Computed values

With Stillinger-Weber (force field), we obtain for Zn2HgTe3 (I-4m2) an average volume per atom of 30.1 A^3/atom.
With DFT (r2SCAN), we obtain for LuO₈Ta₂Y (P2) ((010) plane strained biaxially by -2.4%) a first-shell Ta bond distance (max.) of 2.191 angstrom and a relative change in the (010) interplanar spacing of 2.531 %.